GaHf4Si3Ta4 (space group #3) by r²SCAN -> avg. distance from Ga to its 10 NNs 2.706 angstrom, avg. distance from Si to its 10 NNs 2.683 angstrom